DFT results

compound & system & functional & remark & result \\
\hline
amorphous In-Zn mixed oxide with a molar In-to-Zn ratio of 1:5 & Zn atom (bonded to 4 O; 3.47 Å from the defect) at interstitial H (charge -1; as H on metal; nearest metals Zn at 1.6 Å, Zn at 1.6 Å, Zn at 2.6 Å, Zn at 2.7 Å and Zn at 2.9 Å) & HSE06 on r2SCAN geometries & such values missed their lab check; a learned potential made the glass; the structure isn't a minimum in HSE06; usually not the lowest form at this charge; includes a lasting rearrangement of the glass & ⁶⁷Zn quadrupole coupling constant (C_Q) 23.1 MHz \\
non-crystalline In–Ga–Zn oxide with [In]:[Ga]:[Zn] = 5:1:6 & Zn atom (neighbours O at 1.86, 1.92, 1.98 and 2.29 Å; nearest metal Zn at 2.70 Å; 2.68 Å from the defect) at an O vacancy (charge +2; the missing O was bonded to 1 In and 2 Zn; nearest metals In at 2.2 Å, Zn at 2.7 Å, Zn at 2.8 Å, Zn at 2.8 Å and Zn at 3.0 Å) & LAK on r2SCAN geometries & such values missed their lab check; a learned potential made the glass; includes a lasting rearrangement of the glass; the sign means little, as η is near 1 & ⁶⁷Zn quadrupole coupling constant (C_Q) 36.0 MHz; EFG asymmetry parameter η 0.84 \\
amorphous InGaZnO4 (cooled at 3 K/ps) & Zn atom (bonded to 4 O; to 5 O without the defect; 2.31 Å from the defect) at an O vacancy holding one H (charge +1; as H on metal; the missing O was bonded to 2 In and 2 Zn; nearest metals Zn at 1.9 Å, In at 2.0 Å, Zn at 2.3 Å, In at 2.4 Å and Ga at 3.4 Å) & HSE06 on r2SCAN geometries & such values missed their lab check; a learned potential made the glass & ⁶⁷Zn quadrupole coupling constant (C_Q) 26.7 MHz \\
amorphous In-Zn mixed oxide with a molar In-to-Zn ratio of 1:3 & Zn atom (bonded to 4 O and 1 H; to 4 O without the defect; 1.74 Å from the defect) at an O vacancy holding two H (charge +2; as one H on metal and a hydroxyl; the missing O was bonded to 3 In and 1 Zn; nearest metals Zn at 1.7 Å, In at 2.0 Å, In at 2.6 Å, In at 3.0 Å and In at 3.6 Å) & HSE06 on r2SCAN geometries & such values missed their lab check; a learned potential made the glass & ⁶⁷Zn quadrupole coupling constant (C_Q) 21.6 MHz \\
non-crystalline In–Ga–Zn oxide with [In]:[Ga]:[Zn] = 2:1:1 & Zn atom (bonded to 3 O; to 4 O without the defect; 2.45 Å from the defect) at an O vacancy with one H 2.6 Å away (charge -1; as H on metal; the missing O was bonded to 2 In and 2 Zn; the metals nearest to the vacant site are Zn at 1.6 Å, In at 1.9 Å, In at 2.1 Å, Zn at 2.5 Å and Zn at 3.5 Å) & LAK on r2SCAN geometries & such values missed their lab check; a learned potential made the glass; metals trap two of the electrons, and in HSE06 such forms are almost never as stable as charge +1 & ⁶⁷Zn quadrupole coupling constant (C_Q) 55.6 MHz \\
non-crystalline In–Ga–Zn oxide with [In]:[Ga]:[Zn] = 1:3:6 & Zn atom (bonded to 4 O at 1.94 to 2.02 Å), defect-free, quenched sample 5 & LAK on r2SCAN geometries & such values missed their lab check; a learned potential made the glass & ⁶⁷Zn quadrupole coupling constant (C_Q) 18.7 MHz \\
amorphous Ga-Zn mixed oxide with a molar Ga-to-Zn ratio of 1:1 & Zn atom (bonded to 4 O at 1.93 to 2.03 Å), defect-free, quenched sample 8 & r2SCAN with semicore states & such values missed their lab check; a learned potential made the glass & ⁶⁷Zn quadrupole coupling constant (C_Q) 22.4 MHz \\
amorphous Ga-Zn mixed oxide with a molar Ga-to-Zn ratio of 1:2 & Zn atom (bonded to 4 O at 1.94 to 2.02 Å), defect-free, quenched sample 6 & r2SCAN with semicore states & such values missed their lab check; a learned potential made the glass & ⁶⁷Zn quadrupole coupling constant (C_Q) 29.9 MHz \\
amorphous In-Ga-Zn oxide (In:Ga:Zn = 1:1:4) & Zn atom (bonded to 4 O at 1.95 to 2.03 Å), defect-free, quenched sample 6 & LAK on r2SCAN geometries & such values missed their lab check; a learned potential made the glass & ⁶⁷Zn quadrupole coupling constant (C_Q) -6.1 MHz \\
amorphous In-Zn oxide (In:Zn = 1:2) & Zn atom (with a share of the trapped electrons; neighbours O at 1.98, 2.00 and 2.01 Å; nearest metal In at 2.58 Å; 1.82 Å from the defect) at an O vacancy (charge 0; the missing O was bonded to 2 In and 2 Zn; nearest metals In at 1.8 Å, Zn at 1.8 Å, Zn at 2.5 Å, In at 2.7 Å and Zn at 3.1 Å) & r2SCAN & such values missed their lab check; a learned potential made the glass & ⁶⁷Zn quadrupole coupling constant (C_Q) -11.8 MHz; EFG asymmetry parameter η 0.78 \\
amorphous In-Zn oxide (In:Zn = 5:1) & Zn atom (bonded to 4 O; 2.70 Å from the defect) at an O vacancy holding one H (charge -1; as H on metal; the missing O was bonded to 3 In; nearest metals In at 1.7 Å, In at 1.9 Å, In at 2.3 Å, Zn at 3.0 Å and In at 3.8 Å) & LAK on r2SCAN geometries & such values missed their lab check; a learned potential made the glass; it may ionize in a larger cell; metals trap two of the electrons, and in HSE06 such forms are almost never as stable as charge +1 & ⁶⁷Zn quadrupole coupling constant (C_Q) -22.8 MHz \\
non-crystalline In–Ga–Zn oxide with [In]:[Ga]:[Zn] = 2:1:3 & Zn atom (neighbours O at 1.91, 1.96, 2.02 and 2.11 Å; nearest metal Zn at 2.77 Å; 2.35 Å from the defect) at interstitial H (charge +1; as a hydroxyl; nearest metals Zn at 2.2 Å, Zn at 2.4 Å, Zn at 2.4 Å, Zn at 2.5 Å and Zn at 3.2 Å) & r2SCAN & such values missed their lab check; a learned potential made the glass; includes a lasting rearrangement of the glass & ⁶⁷Zn quadrupole coupling constant (C_Q) -24.5 MHz; EFG asymmetry parameter η 0.51 \\
amorphous Ga-Zn mixed oxide with a molar Ga-to-Zn ratio of 2:1 & Zn atom (bonded to 4 O at 1.90 to 2.16 Å), defect-free, quenched sample 7 & r2SCAN with semicore states & such values missed their lab check; a learned potential made the glass & ⁶⁷Zn quadrupole coupling constant (C_Q) 28.4 MHz \\
non-crystalline In–Ga–Zn oxide with [In]:[Ga]:[Zn] = 3:1:1 & Zn atom (bonded to 4 O; 3.06 Å from the defect) at an O vacancy (charge +2; the missing O was bonded to 2 In and 2 Zn; nearest metals Zn at 2.1 Å, In at 2.2 Å, In at 2.4 Å, Zn at 3.1 Å and In at 3.8 Å) & r2SCAN & such values missed their lab check; a learned potential made the glass & ⁶⁷Zn quadrupole coupling constant (C_Q) -18.7 MHz; EFG asymmetry parameter η 0.40 \\
non-crystalline In–Ga–Zn oxide with [In]:[Ga]:[Zn] = 1:2:1 & Zn atom (bonded to 4 O; 3.92 Å from the defect) at an O vacancy (charge 0; the missing O was bonded to 2 In and 1 Ga; nearest metals Zn at 1.5 Å, Ga at 1.8 Å, In at 2.2 Å, In at 2.4 Å and In at 3.7 Å) & HSE06 on r2SCAN geometries & such values missed their lab check; a learned potential made the glass & ⁶⁷Zn quadrupole coupling constant (C_Q) 17.5 MHz \\
amorphous In-Ga-Zn oxide (In:Ga:Zn = 2:1:2) & Zn atom (bonded to 4 O; 2.43 Å from the defect) at interstitial H (charge -1; as a hydroxyl; nearest metals Zn at 2.4 Å, In at 2.5 Å, Zn at 2.7 Å, In at 2.9 Å and In at 3.0 Å) & HSE06 on r2SCAN geometries & such values missed their lab check; a learned potential made the glass; it may ionize in a larger cell; metals trap two of the electrons, and in HSE06 such forms are almost never as stable as charge +1 & ⁶⁷Zn quadrupole coupling constant (C_Q) -28.1 MHz \\
non-crystalline In–Ga–Zn oxide with [In]:[Ga]:[Zn] = 10:1:1 & Zn atom (bonded to 4 O; 3.56 Å from the defect) at interstitial H (charge -1; as a hydroxyl; nearest metals In at 2.3 Å, Zn at 2.4 Å, In at 2.5 Å, In at 2.7 Å and In at 2.9 Å) & HSE06 on r2SCAN geometries & such values missed their lab check; a learned potential made the glass; it may ionize in a larger cell; metals trap two of the electrons, and in HSE06 such forms are almost never as stable as charge +1; includes a lasting rearrangement of the glass & ⁶⁷Zn quadrupole coupling constant (C_Q) 18.4 MHz \\
non-crystalline In–Ga–Zn oxide with [In]:[Ga]:[Zn] = 1:1:2 & Zn atom (bonded to 4 O; to 5 O without the defect; 2.56 Å from the defect) at an O vacancy holding two H (charge 0; as two H on metals; the missing O was bonded to 2 In and 2 Zn; nearest metals Zn at 1.8 Å, In at 2.2 Å, In at 2.4 Å, Zn at 2.6 Å and Ga at 3.3 Å) & HSE06 on r2SCAN geometries & such values missed their lab check; a learned potential made the glass & ⁶⁷Zn quadrupole coupling constant (C_Q) 20.2 MHz \\
amorphous In-Zn oxide (In:Zn = 1:1) & Zn atom (bonded to 5 O; to 4 O without the defect; 3.83 Å from the defect) at an O vacancy with one H 2.2 Å away (charge -1; as H on metal; the missing O was bonded to 2 In and 1 Zn; the metals nearest to the vacant site are Zn at 1.7 Å, In at 1.7 Å, In at 1.9 Å, Zn at 3.1 Å and Zn at 3.5 Å) & LAK on r2SCAN geometries & such values missed their lab check; a learned potential made the glass; it may ionize in a larger cell; metals trap two of the electrons, and in HSE06 such forms are almost never as stable as charge +1 & ⁶⁷Zn quadrupole coupling constant (C_Q) -38.2 MHz \\
non-crystalline In–Ga–Zn oxide with [In]:[Ga]:[Zn] = 3:2:1 & Zn atom (bonded to 4 O; 3.75 Å from the defect) at an O vacancy (charge +2; the missing O was bonded to 1 In, 1 Ga and 1 Zn; nearest metals Ga at 2.1 Å, Zn at 2.1 Å, In at 2.2 Å, Ga at 3.1 Å and Ga at 3.3 Å) & r2SCAN & such values missed their lab check; a learned potential made the glass & ⁶⁷Zn quadrupole coupling constant (C_Q) -16.7 MHz; EFG asymmetry parameter η 0.29 \\
non-crystalline In–Ga–Zn oxide with [In]:[Ga]:[Zn] = 1:4:1 & Zn atom (bonded to 5 O; to 4 O without the defect; 2.69 Å from the defect) at interstitial H (charge -1; as a hydroxyl; nearest metals Zn at 2.4 Å, Ga at 2.5 Å, In at 2.6 Å, Zn at 2.7 Å and Zn at 2.7 Å) & LAK on r2SCAN geometries & such values missed their lab check; a learned potential made the glass; it may ionize in a larger cell; metals trap two of the electrons, and in HSE06 such forms are almost never as stable as charge +1 & ⁶⁷Zn quadrupole coupling constant (C_Q) -8.6 MHz \\
amorphous Ga-Zn mixed oxide with a molar Ga-to-Zn ratio of 1:5 & Zn atom (bonded to 4 O; 2.79 Å from the defect) at interstitial H (charge -1; as H on metal; nearest metals Zn at 1.8 Å, Zn at 1.8 Å, Zn at 2.6 Å, Zn at 2.8 Å and Zn at 2.8 Å) & r2SCAN & such values missed their lab check; a learned potential made the glass; usually not the lowest form at this charge & ⁶⁷Zn quadrupole coupling constant (C_Q) -22.5 MHz; EFG asymmetry parameter η 0.45 \\
amorphous In-Zn mixed oxide with a molar In-to-Zn ratio of 2:1 & Zn atom (bonded to 5 O; 2.73 Å from the defect) at interstitial H (charge +1; as a hydroxyl; nearest metals In at 2.5 Å, In at 2.6 Å, Zn at 2.7 Å, In at 2.8 Å and Zn at 2.9 Å) & LAK on r2SCAN geometries & such values missed their lab check; a learned potential made the glass & ⁶⁷Zn quadrupole coupling constant (C_Q) -18.2 MHz \\
amorphous Ga-Zn mixed oxide with a molar Ga-to-Zn ratio of 5:1 & Zn atom (bonded to 4 O at 1.90 to 2.01 Å), defect-free, quenched sample 3 & LAK on r2SCAN geometries & such values missed their lab check; a learned potential made the glass & ⁶⁷Zn quadrupole coupling constant (C_Q) 24.2 MHz \\